First-principles data

| Formula | Symmetry | Case | Functional | Remark | Result |
|---|---|---|---|---|---|
| ordered Ge3.5Si1.5C2 | Cm, monoclinic | neutral C vacancy defect (Vac_{C}) (site 3 of 4), 42-atom supercell, elemental reference states | DFT-HSE06 | doubtful: it includes the strain energy of another functional's geometry | defect formation energy 0.72 eV |
| ZnIr2Te4 | I4_1/amd, tetragonal | substitutional Ga impurity at the Zn site (Ga_{Zn}), substitution level 1/4 | DFT-r2SCAN | - | ΔE_sub 0.71 eV |
| Sn2Sb2Se5 | P-3m1, trigonal | substitutional As impurity at the Sb site (As_{Sb}), substitution level 1/8 | MS1 | doubtful: it includes the strain energy of another functional's geometry | ΔE_sub 0.43 eV |
| Ba3W2O9 | R-3c, rhombohedral | substitutional Ga impurity at the W site (Ga_{W}), substitution level 1/4 | TASK | - | total spin moment per cell 2.999 μ_B; largest atomic spin magnetic moment 0.600 μ_B |
| RbAuI4O12 | P1 | neutral Au interstitial, 36-atom cell, from the pure elements | DFT-HSE06 | - | defect formation energy 1.14 eV |
| ScSeS | P21 | - | DFT-PBEsol | - | volume per atom 19.9 Å3/atom |
| Sc4BiTe2Se | I4/mmm, tetragonal | - | SCAN | doubtful: it includes the strain energy of another functional's geometry | formation energy per atom -1.22 eV per atom |
| Hf3S2SeTe3 | P31m, trigonal | two-dimensional structure, 1L | r2SCAN+D3(BJ) | - | electron affinity (EA) 4.65 eV |
| digallium triselenide | C2/m, monoclinic | two-dimensional structure, 2L | PBEsol+D3(BJ) | - | electron affinity (EA) 3.83 eV |
| ZrPtS3Te | P3m1 | - | r2SCAN+D3(BJ) | - | lattice parameter a 3.718 angstrom; lattice constant c 11.44 angstrom; crystallographic density Dx 6.184 g/cm^3; average nearest-neighbour interatomic distance 2.541 angstrom; mean Te–neighbor distance (3 nearest neighbors) 2.600 angstrom |
| Re4Al11 | P-1, triclinic | neutral Al vacancy defect (Vac_{Al}) (site 4 of 6), 30 atoms/cell | r2SCAN+D3(BJ)+SOC | - | near-Fermi-level density of states (DOS, window half-width ≈ 0.4 eV) 0.346 states/eV per atom |
| La2Al2Se | - | (11-20) film, about 9 Å thick (on the ordered crystal's own axes), with Y for the outermost La | DFT-r2SCAN | - | near-Fermi-level density of states (DOS, window half-width ≈ 0.2 eV) 0.585 states/eV per atom |